1. trigonal dibarium nitride in P-3m1: DFT (r2SCAN) formation energy from the elements -0.59 eV per atom